Calculated properties

1. SnAu₂Tb₂ (P4/mbm): r2SCAN ε′(633 nm) -0.31, optical dielectric constant (imaginary part, 633 nm) 24